| crystal | symmetry | case | theory | remark | result |
|---|---|---|---|---|---|
| gaseous CrOBr3⁺ | - | singlet, cation of: tribromooxochromium | ωB97X-D3(BJ) | a ground state's spin is unsure | internuclear separation R(Cr–O) 1.496 Å; center-to-ligand Cr-Br separation 2.172 Å; narrowest Br–Cr–Br angle 110 °; maximum Br-Cr-Br angle 111 °; minimum Br-Cr-O angle 108 °; largest ∠Br–Cr–O 109 ° |
| amorphous In-Zn-O with In:Zn = 1:1 | - | O atom (bonded to 1 In and 2 Zn; 2.82 Å from the defect) at an O vacancy holding one H (charge -1; as H on metal; the missing O was bonded to 2 In and 1 Zn; nearest metals In at 1.9 Å, Zn at 2.1 Å, In at 2.2 Å, In at 3.2 Å and Zn at 3.6 Å) | LAK on r2SCAN geometries | such values missed their lab check; a learned potential made the glass; the structure isn't a minimum in HSE06; it may ionize in a larger cell; metals trap two of the electrons, and in HSE06 such forms are almost never as stable as charge +1 | ¹⁷O NMR quadrupolar coupling parameter C_Q 3.75 MHz |
| third transition state in the aqueous cleavage of the Si-O bond of SiF3-OAs(OH)2 (a cluster model of arsenic-doped oxide) by HF2⁻ | - | 3 further explicit waters, etchant at 1 mol/L, associative path; at this point: Si-O breaks | B3LYP-D4/C-PCM | - | Si-O bond distance (bond to the leaving group) 1.703 Å; modulus of the imaginary frequency ωi 91 cm^-1 |
| SiH3SiHSiH3 adsorbed on Si-terminated TiSi(210) (axes b < c < a) | - | - | rev-vdW-DF2 | - | net Bader charge of the adsorbate -0.81 e; ΔΦ_ads at an area of 0.97 nm² per adsorbate -0.11 eV; harmonic ν_max of the adsorbate 2165 cm^-1 |
| the gas-phase dissociative electron attachment e⁻ + CHClI → CHI⁻ + Cl | - | - | ωB97M-V//ωB97X-D3(BJ) | not checked against measurements | thermochemical reaction threshold ΔE(0 K) 2.04 eV |
| am-HfO2 with a surface OH concentration of 6.7 per nm² | - | surface Hf atom (bonded to 7 O; 2.5 Å below the adsorbate-free surface's top heavy atom) beside reacted HCl (split into Cl (on Hf) and H (on O)), coverage 0.84 per nm² | r2SCAN on r2SCAN+rVV10 geometries | one small patch, and a learned potential made the glass; other products may be lower | ground-state Bader charge of Hf 2.66 e; Bader charge on Hf in the core-hole state, including the charge of the hole 2.81 e |
| the gas-phase reaction [GaH2(vinyl)]2 → 2 GaH2(vinyl) | - | - | ωB97M-V//PBE0-D3(BJ) | not checked against measurements | dissociation enthalpy ΔH at 298 K 81.5 kJ/mol; Gibbs energy change on reaction at 298 K and 1 bar 28 kJ/mol; Gibbs energy change on reaction at 500 K and 1 bar -11 kJ/mol; Gibbs energy change on reaction at 700 K and 1 bar -51 kJ/mol |
| diamond (C) | - | Br at a substitutional site | DD-RSH-CAM | - | emission FWHM at 300 K for hole capture in charge state 0 0.53 eV |
| wurtzite AlN with Li on 16.7% of the cation sites and Ta on 16.7% of the cation sites | - | stress-free, one quasi-random Al32Li8Ta8N48 cell, single domain | r2SCAN+rVV10 | - | clamped-ion component C33 of the elastic tensor 407 GPa |
| decomposition of surface-bound (CH3)2NNH2 to surface-bound CH3N(CH2)NH2 and hydrogen adatom on W(110) | - | - | rev-vdW-DF2 | - | breaking C-H bond distance at the TS 1.41 Å; magnitude of the TS imaginary frequency with the slab atoms held fixed 1081 cm^-1; net Bader charge of the adsorbate at the transition state -0.26 e; zero-point energy contribution to the forward activation barrier -0.16 eV |
| rutile MgF2 | - | As atom occupying a F lattice site | DD-RSH-CAM | this charge state isn't settled | distance between As and its nearest neighbor Mg in the -2 charge state 2.36 Å; off-centre displacement of the As atom at charge -2 1.10 Å |
| pristine TiN(100) | - | ordered monolayer of the alkyne C6H10 (R-C≡CH → RCC* + ½ H2, R = butyl), 4.48 molecules per nm², 2 per cell | rev-vdW-DF2 | this kind of calculation missed its lab check | monolayer height, measured from the uncoated surface's highest atom to the molecules' highest atom with H omitted 6.5 Å |
| gas-phase reaction ZnMe(StBu) → ZnMe(SH) + Me2C=CH2 | - | - | ωB97M(2)//PBE0-D3(BJ) | not checked against measurements | reaction enthalpy at 298 K 68.6 kJ/mol |
| TiSi2 | Cmcm | O atoms randomly occupying interstitial sites, 12.1 per 100 lattice sites, atoms at rest, averaged over directions | r2SCAN + Kubo-Greenwood on PBEsol geometries | not checked against measurements; a cell changed shape, which a film might not allow | residual electrical resistivity 171 μΩ·cm; ratio of residual resistivity ρ0 to defect content 14 μΩ cm per % of sites |
| Cl-covered Pt(111) (0.9 Cl atoms per nm² on the terrace) | - | etch step *Pt + *Cl → PtCl(g) (the Pt is an adatom, and takes Cl from the terrace), 1.07 nm² cell | r2SCAN+rVV10 | its electronic state is in doubt; the saddle may be that of another motion | Bader charge of the reacting Cl atom in the activated complex -0.39 e |
| an isolated pair of neutral He and Rb atoms | - | lowest electronic state found, spin-unrestricted | scalar-relativistic r2SCAN | - | twice the total spin projection (2S_z) at 0.3 Å 1; twice the total spin projection (2S_z) at 0.35 Å 1; twice the total spin projection (2S_z) at 0.4 Å 1; twice the total spin projection (2S_z) at 0.45 Å 1; twice the total spin projection (2S_z) at 0.5 Å 1; twice the total spin projection (2S_z) at 0.6 Å 1 |
| clean Si(001)-(2×1) | - | reaction SiH4(g) → SiH3* + H* (dissociative adsorption; SiH3 goes to the Ge atom and H to the Si atom) at neighbouring atoms of two dimers in one row (bare Si and bare Ge), 2.36 nm² cell | r2SCAN+rVV10 | not checked against measurements; a state with two lone dangling bonds may have a lower, spin-polarized form | energy change on going from the separated reactants to the product -1.82 eV |
| amorphous Ta2O5 with 4.7 OH per nm² | - | reaction O-H* + Ru(EtCp)2 → O-Ru(EtCp)* + EtCpH (Ru(EtCp)2 = bis(ethylcyclopentadienyl)ruthenium) at a full inhibitor layer of (dimethylamino)trimethylsilane (bound by SiMe3(NMe2) + H* → SiC3H9* + C2H7N; 3.9 per nm²), less one molecule per cell,, 1.27 nm² cell | optB88-vdW//r2SCAN+rVV10 | not checked against measurements; one patch of a glass that a learned potential made; the slab has a lower form | ΔE‡ relative to the separated reactants 1.48 eV; transition-state destabilization by the inhibitor (positive if raised), inhibited minus uninhibited surface at their respective best sites 1.64 eV; energy of the adsorbed products relative to the separated reactants 0.81 eV; reaction energy including product desorption, relative to the separated reactants 1.76 eV |
| *NH3 → *NH2 + *H on CO*-precovered Mo(110), 12.5 CO* nm⁻² | - | 1.12 nm² cell | harmonic transition-state theory on optB88-vdW//rev-vdW-DF2 | the same calculation in rev-vdW-DF2 missed its lab check on clean surfaces' barriers; any barrier to entering the layer is left out | log₁₀ of the reaction probability per gas-surface collision at 300 °C, without blocking by the layer -6.7 |
| amorphous In-Zn oxide (In:Zn = 1:3) | - | O atom (bonded to 4 Zn at 1.91 to 2.00 Å), defect-free, quenched sample 1 | HSE06 on r2SCAN geometries | such values missed their lab check; a learned potential made the glass | ¹⁷O NMR quadrupolar coupling parameter C_Q 1.90 MHz |
| alpha-quartz SiO2 | P3221 | oxygen–silicon divacancy (V(O)–V(Si)), charge -1, spin 1/2, about C1 symmetry | DD-PBE0 on HSE06 geometries | - | integrated spin density summed over all O sites 0.99 electrons; integrated spin density summed over all Si sites 0.01 electrons |
| amorphous In-Ga-Zn-O (In:Ga:Zn = 1:3:2) | - | H on metal at an O vacancy holding two H (charge +2) | LAK on r2SCAN geometries | such values missed their lab check, which had only other elements; a learned potential made the glass; some sites include a lasting rearrangement of the glass | avg. absolute ²H QCC (C_Q, 6 sites) 0.071 MHz; smallest ²H NMR quadrupolar coupling magnitude C_Q in a set of 6 sites 0.032 MHz; magnitude of the ²H NQCC C_Q, highest of 6 sites 0.108 MHz; spread (1 s.d.) in the absolute value of the nuclear quadrupole coupling constant C_Q of ²H among 6 sites 0.026 MHz |
| reactant complex of the gas-phase reaction Ru(C2H5)Cp(CO)2 + C6H5OH → Ru(OC6H5)(C2H5)(CO)2 + CpH | - | singlet; second reactant: a molecular model of a phenolic hydroxyl; surface modeled: an oxidised carbon mask, or a resist | ωB97M-V//ωB97X-D3(BJ) | not checked against measurements | 298 K enthalpy referenced to the isolated reactants -29.7 kJ/mol |
| gas-phase reaction SnH(NMe2)3 → Sn(NMe2)3 + H | - | - | CCSD(T)//PBE0-D3(BJ) | - | bond dissociation energy at 298 K (as an enthalpy) 286.0 kJ/mol |
| CuAl2 | I4/mcm | pair of oxygen interstitials, θ phase structure, 96-site supercell, 4.83 Å apart, sharing no host neighbours, each O beside 4 Al | r2SCAN | not checked against measurements | binding energy of the complex (positive if association is favoured) -0.044 eV |
| gas-phase EI fragmentation SnI4 + e⁻ → [SnI3]⁺ + I + 2e⁻ | - | - | r2SCAN-D4//ωB97X-D3(BJ) | not checked against measurements | thermochemical reaction threshold ΔE(0 K) 9.93 eV |
| gaseous OsI | - | name: osmium monoiodide | binary-encounter-Bethe (BEB) theory on Hartree-Fock orbitals with an ωB97M-V threshold | not checked against measurements; its ionization threshold is unsure; Hartree-Fock's electronic state may differ from DFT's | total EI cross section (70 eV) 11.8 Å²; total EI cross section (100 eV) 11.0 Å²; total EI cross section (200 eV) 8.28 Å²; total EI cross section (500 eV) 4.70 Å²; total EI cross section (1000 eV) 2.81 Å² |
| layered hexagonal (held flat) ZnO with Mg on 50% of the cation sites | - | clamped to the wurtzite phase's (0001) plane at -3% biaxial strain, one quasi-random Zn24Mg24O48 cell | r2SCAN+rVV10 | - | mean atomic charge of Zn from Bader analysis 1.25 e; mean atomic charge of Mg from Bader analysis 1.73 e; mean atomic charge of O from Bader analysis -1.49 e |
| decomposition of surface-bound COOH to surface-bound COH and oxygen adatom on Ru(0001) | - | - | harmonic transition-state theory on r2SCAN+rVV10//rev-vdW-DF2 | the same calculation in rev-vdW-DF2 missed its lab check on barriers | log10 of the forward rate constant in s⁻¹ at 200 °C 0.3; log10 of the forward rate constant in s⁻¹ at 300 °C 2.5; log10 of the forward rate constant in s⁻¹ at 400 °C 4.1; log10 of the reverse rate coefficient in s⁻¹ per surface site at 300 °C, for unit coverages of the reacting species -5.9 |
| ScAl7N8 | Cm | Si on Al's site, an ordered alloy, on the 4b site with 4 N neighbours at a mean 1.89 Å | HSE06 | a lower state may be missing; a charge may not be stable; this method missed its lab check on levels | emission FWHM at 300 K for hole capture in charge state 0 0.76 eV |
| Si(100)-(2×1), with one NH2 and one H on each dimer, and every NH2 on the same side of the row | - | etch step (*Si)2(*SiH)Si(NH2) + HF(g) + HF(g) → (*Si)2SiF(NH2) + *SiH2 + HF(g) (HF breaking the Si-Si dimer bond, with a second HF as the proton's relay), 1.18 nm² cell | r2SCAN+rVV10 | its k-points omit Γ, so the gap may be too wide | theoretical Eg of the thin slab before reaction, surface states included 1.52 eV; theoretical thin-slab band gap including surface states after the reaction step and removal of any gaseous product 1.62 eV |
| gas-phase reaction Zn(acac)2 + NH3 → Zn(NH2)(acac) + Hacac | - | acac: acetylacetonato | CCSD(T)//PBE0-D3(BJ) | not checked against measurements | reaction enthalpy at 298 K 123.6 kJ/mol |